DFT results

Compound; Symmetry; Case; Method; Result
Hf2TaMoC4; I4/mmm; -; PBEsol+DMFT; "maximum long-time d-shell magnetic moment in the paramagnetic phase 0.166 μB; max. d-shell μ_inst 1.745 μB; quasiparticle mass enhancement 1/Z 1.069"
rubidium gold oxide (RbAuO2); C2/m, no. 12; fixed KAuO2 cell; HSE06; "average distance from each atom to its closest neighbor 2.182 Å; mean bond length between the Rb site and its 6 nearest neighbours 2.762 Å"
Al5Sb3As2; Cm, no. 8; biaxially strained by +2.25% in the (001) plane; HSE06; average volume per atom 27.4 Å³ per atom
intermetallic TiNb2Co6Ga3; Immm, no. 71; -; PBEsol; compression modulus 212 GPa
In2Ga2STe3; Pm; -; PET-MAD-S 1.6+D3(BJ) (machine-learned potential); average volume per atom 30.6 Å³ per atom
scandium indium aluminum oxide (ScInAl2O6); P-3m1, no. 164; -; HISS; electron band mass 0.48 mₑ
Ga5P2As2Sb; R3m, no. 160; biaxially strained by -0.5% in the (10-10) plane; PBEsol0+SOC; theoretical bandgap 1.03 eV
CaMg2PAs; P3m1; -; G0W0+BSE; n at 589 nm including e–h interaction 3.059